{"compound": "first transition state in the aqueous oxidation of the Si-C bond of Si(OSiH3)(OH)2-CH3 (a cluster model of a low-k organosilicate) by H2O2", "system": "3 further explicit waters, etchant at 1 mol/L, multistep oxidation; at this point: Si-O forms and 2 H transfers", "method": "B3LYP-D4/C-PCM", "Si-C distance (bond to the leaving group) [Å]": 1.878, "magnitude of the imaginary frequency [cm-1]": 600, "Si-O distance (forming bond) [Å]": 1.918, "angle between the forming bond and the bond to the leaving group [degrees]": 86}
{"compound": "transition state (TS) of Ta(CH₃)₃Cl₂ + SiH₃N(CH₃)₂ → Ta(N(CH₃)₂)(CH₃)₂Cl₂ + SiH₃CH₃, a gas-phase ligand exchange", "system": "singlet pathway", "method": "ωB97X-D3(BJ)", "Si-C distance (forming bond) [Å]": 2.14, "Si-C Mayer bond order (forming bond)": 0.62}
{"compound": "first transition state in the aqueous cleavage of the Si-C bond of Si(OH)3-CH3 (a cluster model of a low-k organosilicate) by F⁻", "system": "6 further explicit waters, etchant at 1 mol/L, associative path; at this point: Si-F forms", "method": "B3LYP-D4/C-PCM", "Si-C distance (bond to the leaving group) [Å]": 1.862, "magnitude of the imaginary frequency [cm-1]": 137, "Si-F distance (forming bond) [Å]": 2.218, "angle between the forming bond and the bond to the leaving group [degrees]": 83}
{"compound": "first intermediate in the aqueous cleavage of the Si-C bond of SiF3-C≡CH (a cluster model of a low-k film, as made or after a plasma) by OH⁻", "system": "3 further explicit waters, etchant at 1 mol/L, associative path; at this point: adduct", "method": "B3LYP-D4/C-PCM", "Si-C distance (bond to the leaving group) [Å]": 1.851, "Si-O distance (new bond) [Å]": 1.651, "angle between the new bond and the bond to the leaving group [degrees]": 122}
{"compound": "transition state of the gas-phase reaction Hf(CH3O)(MeCp)2(CH3) + SiH(NH2)3 → HfH(CH3O)(MeCp)(CH3) + Si(NH2)3(cyclo[C(CH3)CHCHCHCH])", "system": "singlet path; second reactant: a molecular model of a hydride on nitride; surface modeled: silicon nitride", "method": "ωB97X-D3(BJ)", "remark": "another of the model's groups binds in the highest saddle, which may lie too low", "Si-C distance (forming bond) [Å]": 2.23, "Si-C Mayer bond order (forming bond)": 0.56}
{"compound": "gas-phase reaction Mo(cyclo[CH2CHCHCHCHCHCH])(CO)2 + Si(CH3)(OSiH3)3 → Mo(cyclo[CH2CHCHCHCHCHCH])(Si(OSiH3)3)(CH3)(CO)2", "system": "second reactant: a molecular model of a methyl; surface modeled: a low-k organosilicate", "method": "ωB97X-D3(BJ)", "remark": "the path may end in a higher isomer of the product", "Si-C distance (broken bond, in the product) [Å]": 4.36, "Si-C Mayer bond order (broken bond, in the product)": 0.00, "Mo-Si distance (new bond in the product) [Å]": 2.53, "Mo-Si Mayer bond order (new bond in the product)": 0.80, "Mo-C distance (new bond in the product) [Å]": 2.27, "Mo-C Mayer bond order (new bond in the product)": 0.95}
{"compound": "transition state of the gas-phase ligand exchange Pt(CH2CHCH2)2 + SiH3N(CH3)2 → Pt(CH2CHCH2)(N(CH3)2) + SiH3CH2CHCH2", "system": "step 1 of the 2-step path with 2S+1 = 1", "method": "ωB97X-D3(BJ)", "Si-C distance (bond that the reaction forms) [Å]": 2.05, "Si-C Mayer bond order (bond that the reaction forms)": 0.77}
{"compound": "first transition state in the aqueous cleavage of the Si-C bond of Si(CH3)(OH)2-CH3 (a cluster model of a low-k organosilicate) by acid hydrolysis with H3O⁺", "system": "3 further explicit waters, etchant at 1 mol/L, dissociative path; at this point: Si-C breaks and H transfer", "method": "B3LYP-D4/C-PCM", "Si-C distance (bond to the leaving group) [Å]": 2.009, "magnitude of the imaginary frequency [cm-1]": 944}
{"compound": "exchange reaction SiH(CH₃)₃(g) + SiH₄(g) → SiH₂(CH₃)₂(g) + SiH₃CH₃(g)", "method": "ωB97X-D3(BJ)", "Si-C distance (reacting bond in the first reactant) [Å]": 1.87, "Si-C Mayer bond order (reacting bond in the first reactant)": 1.11, "Hirshfeld charge on the Si in the first reactant [e]": 0.36, "Si-H distance (reacting bond in the second reactant) [Å]": 1.48, "Si-H Mayer bond order (reacting bond in the second reactant)": 0.96, "Hirshfeld charge on the Si in the second reactant [e]": 0.29}
{"compound": "transition state of the gas-phase reaction HfCp2Cl2 + cyclo[CH2SiH2CH2SiH2] → Hf(CH2SiH2CH2SiH2(cyclo[CHCHCHCHCH]))CpCl2", "system": "singlet path; second reactant: a molecular model of a carbosilane ring of two Si; surface modeled: a low-k organosilicate", "method": "ωB97X-D3(BJ)", "remark": "another of the model's groups binds in the highest saddle, which may lie too low", "Si-C distance (forming bond) [Å]": 2.43, "Si-C Mayer bond order (forming bond)": 0.36}
{"compound": "gas-phase adduct of Si(CH₃)₄ with HI preceding protonolysis to SiI(CH₃)₃ and CH₄", "system": "singlet state", "method": "ωB97X-D3(BJ)", "Si-C distance (bond that the reaction breaks) [Å]": 1.88, "Si-C Mayer bond order (bond that the reaction breaks)": 1.11, "H-I distance (bond that the reaction breaks) [Å]": 1.61, "H-I Mayer bond order (bond that the reaction breaks)": 0.97, "Si-I distance (bond that the reaction forms) [Å]": 4.77, "Si-I Mayer bond order (bond that the reaction forms)": 0.00}
{"compound": "intermediate in the aqueous oxidation of the Si-C bond of Si(OH)2F-CH2SiH3 (a cluster model of SiC or SiCO) by peracetic acid", "system": "3 further explicit waters, etchant at 1 mol/L, multistep oxidation; at this point: adduct", "method": "B3LYP-D4/C-PCM", "Si-C distance (bond to the leaving group) [Å]": 1.875}
{"compound": "transition state of the gas-phase ligand exchange Pt(CH3)2(cod) + SiH(CH3)3 → PtH(CH3)(cod) + Si(CH3)4", "system": "singlet path, step 2 of 2; cod: 1,5-cyclooctadiene", "method": "ωB97X-D3(BJ)", "Si-C distance (bond that the reaction forms) [Å]": 2.05, "Si-C Mayer bond order (bond that the reaction forms)": 0.85}
{"compound": "reactant complex of the gas-phase reaction HfCp2Cl2 + cyclo[OSiH2OSiH2] → Hf(OSiH2OSiH2(cyclo[CHCHCHCHCH]))CpCl2", "system": "singlet; second reactant: a molecular model of a siloxane ring of two Si; surface modeled: silica", "method": "ωB97X-D3(BJ)", "Si-C distance (bond that the reaction forms) [Å]": 4.16, "Si-C Mayer bond order (bond that the reaction forms)": 0.00}
{"compound": "the second transition state in the aqueous oxidation of the Si-C bond of SiF3-CH2SiH3 (a cluster model of SiC or SiCO) by HO2⁻", "system": "3 further explicit waters, etchant at 1 mol/L, multistep oxidation; at this point: Si-O forms", "method": "B3LYP-D4/C-PCM", "Si-C distance (bond to the leaving group) [Å]": 1.894, "magnitude of the imaginary frequency [cm-1]": 66, "Si-O distance (forming bond) [Å]": 2.594, "angle between the forming bond and the bond to the leaving group [degrees]": 81}